Task: estimate the PET-MAD-S 1.6 (machine-learned potential) result for η2-AlCu in C2/m (under uniaxial strain of -1.2% in the [001] direction).
Answer: energy relative to the unstrained structure 0.972 meV atom⁻¹ and uniaxial stress σ (positive in tension) -1.893 GPa

Q: What does rev-vdW-DF2 give for SiSe2 in I-42d (on the lattice of SiS2)?
A: The hole effective mass mh* harmonically averaged over directions is 0.394 m0.

Task: estimate the DFT (PBE) result for CsRbCl8 in Pc (-1.5% (100) biaxial strain).
Answer: length of lattice vector b 7.460 Å, mass density 2.463 g/cm3, mean nearest-neighbour (NN) spacing 2.487 Å and minimum distance from Cs to its nearest neighbors 3.498 Å

Task: estimate the DFT (PBE) result for Fe2Co2PtNi in Amm2 (+1% biaxial strain in the (001) plane).
Answer: d_max from Pt to its first coordination shell 2.986 Å and (001) out-of-plane strain -1.528 %

Task: estimate the DFT (PBE) result for Co2CuAl in P4/mmm.
Answer: mass density 7.513 g/cm3, mean nearest-neighbour (NN) spacing 2.463 Å, a 2.864 Å, lattice parameter c 5.617 Å and mean Co-site bond distance (CN = 12) 2.588 Å

Task: estimate the PBEsol+D3 result for MgZnBr4 in P2/m.
Answer: formation energy -1.51 eV/atom

Task: estimate the SevenNet-0 (machine-learned potential) result for Au3CuSn4 in Pmma (+1% uniaxial strain along [001]).
Answer: volume 22.8 Å³ per atom

Q: What does WC give for rhombohedral bismuth in R-3m (remark: doubtful)?
A: The electronic density of states near the Fermi level (within about 0.2 eV) is 0.064 states/eV per atom.

Q: What does HSEsol give for rocksalt magnesium sulphide in Fm-3m?
A: The calculated minimum direct band gap is 4.858 eV.

Q: What does DFT (PBE) give for Co2Cu3 in R-3m (+0.5% biaxial strain in the (0001) plane)?
A: The a is 2.523 Å, the lattice parameter c is 31.62 Å, the mass density is 8.816 g/cm3, the mean nearest-neighbour (NN) spacing is 2.523 Å, the minimum distance from Cu to its nearest neighbors is 2.523 Å and the d_max from Cu to its first coordination shell is 2.581 Å.

Experimentally, WS2 (R3m) has an optical gap of 2.07 eV (3R).
Q: What does GFN1-xTB (tight binding) give for 3R-WS2 in R3m?
A: The calculated electronic band gap is 1.83 eV.

Q: What does DFT (LDA) give for wurtzite cadmium selenide in P63mc?
A: The wavenumber of the lowest-lying optical phonon at the Brillouin zone centre (negative if imaginary) is 31.55 cm⁻¹.

Q: What does MACE-MPA-0 (machine-learned potential) give for trigonal MnBi2Se4 (remark: doubtful: it includes the strain energy of another functional's geometry)?
A: The formation energy is -0.40 eV/atom.

Q: What does DFT (PBEsol) give for NiCu2O4 in I41/a?
A: The electronic density of states near the Fermi level (within about 0.4 eV) is 0.537 states/eV per atom.

Q: What does DFT (PBE) give for SnSi7C8 in P3m1?
A: The hole effective mass mh* harmonically averaged over directions is 0.625 m0.

Task: estimate the WC result for ScGaN2 in P3m1.
Answer: hole effective mass mh* harmonically averaged over directions 2.526 m0

Task: estimate the rev-vdW-DF2 result for Sn2OF2 in C2/m.
Answer: conduction-band effective mass 0.78 m0

Q: What does DFT (PBE) give for Cr3Pt9Ga4 in P4/mmm?
A: The magnetic moment is 0.24 μB/atom.

Task: estimate the PET-OMat-S (machine-learned potential) result for Ti2TaPd3Ge3 in Amm2 (+1.5% (100) biaxial strain).
Answer: volume 16.1 Å³ per atom

Q: What does DFT (PBEsol) give for Zr4PtZn in C2/m (+2% (001) biaxial strain)?
A: The a is 11.54 Å, the length of lattice vector b is 3.379 Å, the lattice parameter c is 6.411 Å, the mass density is 8.659 g/cm3, the mean nearest-neighbour (NN) spacing is 2.892 Å and the minimum distance from Zn to its nearest neighbors is 2.889 Å.

Task: estimate the DFT (PBEsol) result for Co2Pd2SiGe in P3m1.
Answer: volume 12.7 Å³ per atom

Q: What does PET-OMAD-S (machine-learned potential) give for Sc2SeTe2 in P-6m2 (-1% biaxial strain in the (0001) plane)?
A: The energy relative to the unstrained structure is 2.779 meV atom⁻¹ and the average in-plane stress (σxx + σyy)/2 (tensile > 0) is -1.539 GPa.

Task: estimate the DFT (PBE) result for Ru2CoNiSi8 in R-3m.
Answer: a 3.833 Å, lattice parameter c 39.96 Å, mass density 5.333 g/cm3 and mean nearest-neighbour (NN) spacing 2.340 Å

Q: What does DFT (PBE) give for scandium tantalate in I-4m2?
A: The volume is 13.5 Å³ per atom.